Computed values

We ran r²SCAN+rVV10 on LaLiO2 (space group P4/nmm) and found that its magnetization M is 0.00 μ_B/atom.